First-principles data

At the r²SCAN level, scandium(III) sulfide (Sc2S3) (space group Fddd) (carriers: holes, level: amset, length: 16, thickness: 5, oxide: 1, gates: 2, supply: 0.7, off: -8) shows a subthreshold swing (SS) of the p-channel transistor of 75 mV per decade, a DIBL (p-type device) of 84 mV/V, a hole drift mobility along the source–drain axis of 35.4 cm² V⁻¹ s⁻¹ and a Fröhlich scattering rate of holes in the channel of 64.1 per ps.